As4 Co1 Os1 (space group P2/m) was studied in r²SCAN, where its net spin moment equals 0.00 μB per atom.

O2 Ru1 (space group P4_2/mnm) was studied in r2SCAN+rVV10, where its net spin moment equals 0.00 μB per atom.

Co1 Cu1 Fe1 O4 (space group Imma) was studied in r2SCAN+U, where its crystallographic density Dx equals 5.51 g/cc, its decomposition energy ΔEd (compound minus competing phases) equals 45 meV atom⁻¹ and its density of states at the Fermi level equals 0.11 per eV per atom.

Na2PdF4 (space group P4/mmm) was studied in HSE06, where its calculated band gap equals 2.69 eV.

Al1 Pt1 Si1 (space group F-43m) was studied in r²SCAN, where its elastic shear modulus equals 43 GPa and its E equals 119 GPa.

Within HSE06, F1 Fe1 O1 (space group Cm) is found to have a largest local moment of 3.91 Bohr magnetons, a magnetisation μ0M of 0.00 T and an energy change from FM to the most stable non-FM ordering of -224 meV per magnetic atom. When F1 Fe1 O1 (tetragonal, P42/mnm) is measured, the ordered moment is 4.8 μB (for Fe, neutron diffraction).

Cs2 F6 Hg1 Pb1 (space group Fm-3m) was studied in DD-r2SCANH with spin-orbit coupling, where its DD-r2SCANH minimum direct gap minus fundamental gap equals 0.86 eV.

SrAg2Si2 (space group I4/mmm) was studied in r²SCAN, where its formation energy from the elements equals -0.31 eV atom⁻¹.